formula & case & functional & remark & result \\
\hline
monoclinic hafnia & (C_O–Li_i) defect complex, charge -1, on the O site with 4 Hf at 2.14 to 2.25 Å, atom: Hf with 6 O at 2.11 to 2.31 Å, 1 C at 2.13 Å and 1 Li at 2.40 Å, 2.1 Å from the defect & HSE06 ΔSCF on r2SCAN geometries & such values missed their lab check, which had only other elements; the frozen core may make Hf's shifts 10 to 20% too large & Hf 4f core-electron binding energy shift (ΔCEBE) relative to the pristine lattice -1.27 eV \\
amorphous HfO2 on amorphous SiO2 & Hf atom (bonded to 1 H at 2.03 Å and 6 O at 2.05 to 2.19 Å; bonded to the added H; 3.5 Å into the amorphous HfO2 from the interface) at interstitial H (charge -1; 5.2 Å into the amorphous HfO2 from the interface) in a stack & PBEsol ΔSCF on HSE06 geometries & atoms' shifts narrowly missed their lab check; one small model of the interface; includes a wider rearrangement of the stack; the frozen core made Hf's shifts 21% too large in test molecules & XPS binding-energy shift of Hf 4f from the same atom's defect-free value -0.25 eV; initial-state Hf 4f binding energy shift relative to the same atom in the defect-free structure -0.12 eV; final-state relaxation contribution to the Hf 4f BE shift vs. the same atom with no defect -0.13 eV \\
orthorhombic Hf0.5Zr0.5O2 capacitor with TiN(111) electrodes & Hf atom (bonded to 4 O at 2.00 to 2.17 Å, 1 H at 2.24 Å and 1 Ti at 2.96 Å; bonded to the added H; 2.8 Å into the orthorhombic Hf0.5Zr0.5O2 from the electrode's outer plane that the polarization points away from) at interstitial H (1.8 Å into the orthorhombic Hf0.5Zr0.5O2 from the electrode's outer plane that the polarization points away from) in a stack & PBEsol ΔSCF on r2SCAN geometries & atoms' shifts narrowly missed their lab check; one small model of the interface; the stack's own moments are left out; without the defect, a final state screened by an electron from the metal, up to 1 eV under the poorly screened one; a final state screened by an electron from the metal, up to 1 eV under the poorly screened one; the frozen core made Hf's shifts 21% too large in test molecules & XPS binding-energy shift of Hf 4f from the same atom's defect-free value -0.03 eV; initial-state Hf 4f binding energy shift relative to the same atom in the defect-free structure -0.05 eV; final-state relaxation contribution to the Hf 4f BE shift vs. the same atom with no defect 0.02 eV \\
orthorhombic Hf0.5Zr0.5O2(100) on amorphous SiO2 & Hf atom (bonded to 6 O at 1.96 to 2.81 Å and 1 H at 1.99 Å; bonded to the added H; 1.2 Å into the orthorhombic Hf0.5Zr0.5O2 from the interface) at an O vacancy with added 2 H (charge +2; 0.7 Å into the amorphous SiO2 from the interface) in a stack & PBEsol ΔSCF on HSE06 geometries & atoms' shifts narrowly missed their lab check; one small model of the interface; the alloy is an ordered stand-in; includes a wider rearrangement of the stack; the frozen core made Hf's shifts 21% too large in test molecules & XPS binding-energy shift of Hf 4f from the same atom's defect-free value 0.21 eV; initial-state Hf 4f binding energy shift relative to the same atom in the defect-free structure 0.33 eV; final-state relaxation contribution to the Hf 4f BE shift vs. the same atom with no defect -0.12 eV \\